First-principles data

PBEsol run on Tl2BiSbSe4 in C2/m, (010)-oriented surface, thickness t = 4.2 Å finished: electron affinity = 3.32 eV
LDA run on Hf2ZrS6 in C2/m, nanosheet, 2L finished: electron affinity = 5.65 eV
HSE06 run on Mg2CdZnO4 in P3m1, (11-20)-oriented surface, thickness t = 8.3 Å finished: electron affinity = 3.56 eV
PBEsol run on θ-Al2O3 in C2/m, (100)-oriented surface, thickness t = 17.4 Å finished: electron affinity = 2.67 eV; vs measured: Al2O3 (phase not stated): electron affinity = 1.35 eV
HSE06@PBE run on LaYO3 in P3m1, (11-20)-oriented surface, thickness t = 3.8 Å finished: electron affinity = 1.24 eV
PBE run on ordered InP0.4As0.6 in R3m, (11-20)-oriented surface, thickness t = 6.5 Å finished: electron affinity = 4.40 eV
PBE run on Al3PAsSb in P3m1, (11-20)-oriented surface, thickness t = 6.2 Å finished: electron affinity = 4.98 eV
HSE06 run on ordered W0.5Mo0.5Te2 in Cm, nanosheet, 4L (remark: doubtful) finished: electron affinity = 3.82 eV
HSE06@PBE run on AlInO3 in R3c, (11-20)-oriented surface, thickness t = 10.3 Å finished: electron affinity = 4.48 eV
LDA run on anatase-type SnO2, (100)-oriented surface, thickness t = 4.0 Å finished: electron affinity = 5.81 eV; vs measured: SnO2 (P42/mnm): electron affinity = 4.9 eV
PBEsol run on LaY3O6 in P3m1, (11-20)-oriented surface, thickness t = 7.4 Å finished: electron affinity = 1.41 eV
PBE+D4 run on BaAl2Te4 in I422, (100)-oriented surface, thickness t = 8.5 Å finished: electron affinity = 3.39 eV